Calculated properties

compound; functional; remark; result
crystalline Re gate electrode on amorphous ZrO2, with 7 interfacial O atoms per nm²; DFT-r2SCAN; "a learned potential made the glass; this method failed its lab check"; effective work function of the metal on the dielectric 4.585 eV
Fe3Mo gate electrode on amorphous ZrO2; DFT-r2SCAN; "a learned potential made the glass; this method failed a lab check: effective work function on HfO₂"; effective work function of the metal on the dielectric 4.221 eV
largely disordered Zr3Ru gate electrode on amorphous HfO2, with 2 interfacial O atoms per nm²; DFT-r2SCAN; "a learned potential made the glass; this method failed its lab check"; effective work function of the metal on the dielectric 3.597 eV
ReSi on amorphous Al2O3; DFT-r2SCAN; "a learned potential made the glass; this method failed a lab check: effective work function on HfO₂"; effective work function of the metal on the dielectric 4.069 eV
crystalline Ta3AlC4 gate electrode on amorphous Al2O3; DFT-r2SCAN; "a learned potential made the glass; this method failed its lab check"; effective work function of the metal on the dielectric 3.883 eV
Ni3Al gate electrode on amorphous ZrO2; DFT-r2SCAN; "a learned potential made the glass; this method failed a lab check: effective work function on HfO₂"; effective work function of the metal on the dielectric 4.152 eV
largely disordered AlNi on amorphous ZrO2 with 2 O/nm² between them; DFT-r2SCAN; "a learned potential made the glass; this method failed its lab check"; effective work function of the metal on the dielectric 3.709 eV
CdPt gate electrode on amorphous HfO2; DFT-r2SCAN; "a learned potential made the glass; this method failed a lab check: effective work function on HfO₂"; effective work function of the metal on the dielectric 4.223 eV
Ni3W gate electrode on amorphous HfO2; DFT-r2SCAN; "a learned potential made the glass; this method failed a lab check: effective work function on HfO₂"; effective work function of the metal on the dielectric 4.248 eV
crystalline HfMg on amorphous ZrO2 with 2 O/nm² between them; DFT-r2SCAN; "a learned potential made the glass; this method failed its lab check"; effective work function of the metal on the dielectric 3.519 eV
crystalline PtRu gate electrode on amorphous HfSiO4; DFT-r2SCAN; "a learned potential made the glass; this method failed its lab check"; effective work function of the metal on the dielectric 5.333 eV
crystalline W3TiN4 gate electrode on amorphous HfSiO4, with 4.5 interfacial O atoms per nm²; DFT-r2SCAN; "a learned potential made the glass; this method failed its lab check"; effective work function of the metal on the dielectric 5.109 eV
Ca3Cr gate electrode on amorphous SiO2; DFT-r2SCAN; a learned potential made the glass; "effective work function of the metal on the dielectric 3.116 eV; electrode work function (WF) after interface cleavage 2.735 eV"
Co3Mn gate electrode on amorphous HfO2; DFT-r2SCAN; "a learned potential made the glass; this method failed a lab check: effective work function on HfO₂"; effective work function of the metal on the dielectric 4.272 eV
Au3Zn gate electrode on amorphous HfO2; DFT-r2SCAN; "a learned potential made the glass; this method failed a lab check: effective work function on HfO₂"; effective work function of the metal on the dielectric 4.426 eV
crystalline TaZrN2 gate electrode on amorphous HfO2, with 2 interfacial O atoms per nm²; DFT-r2SCAN; "a learned potential made the glass; this method failed its lab check"; effective work function of the metal on the dielectric 5.066 eV
crystalline MoNi on amorphous HfO2 with 4.5 O/nm² between them; DFT-r2SCAN; "a learned potential made the glass; this method failed its lab check"; effective work function of the metal on the dielectric 4.631 eV
largely disordered AlSr gate electrode on amorphous Al2O3, with 7 interfacial O atoms per nm²; DFT-r2SCAN; "a learned potential made the glass; this method failed its lab check"; effective work function of the metal on the dielectric 3.171 eV
Co3Nb gate electrode on amorphous ZrO2; DFT-r2SCAN; "a learned potential made the glass; this method failed a lab check: effective work function on HfO₂"; effective work function of the metal on the dielectric 4.232 eV
crystalline W3AlN4 gate electrode on amorphous Al2O3, with 7 interfacial O atoms per nm²; DFT-r2SCAN; "a learned potential made the glass; this method failed its lab check"; effective work function of the metal on the dielectric 5.227 eV
crystalline Ti3AlC4 on amorphous Al2O3; DFT-r2SCAN; "a learned potential made the glass; this method failed its lab check"; effective work function of the metal on the dielectric 3.496 eV
crystalline Zn3Ir on amorphous HfSiO4; DFT-r2SCAN; "a learned potential made the glass; this method failed its lab check"; effective work function of the metal on the dielectric 4.510 eV
InNi gate electrode on amorphous HfO2; DFT-r2SCAN; "a learned potential made the glass; this method failed a lab check: effective work function on HfO₂"; effective work function of the metal on the dielectric 4.050 eV
crystalline CrTi gate electrode on amorphous HfO2, with 4.5 interfacial O atoms per nm²; DFT-r2SCAN; "a learned potential made the glass; this method failed its lab check"; effective work function of the metal on the dielectric 3.887 eV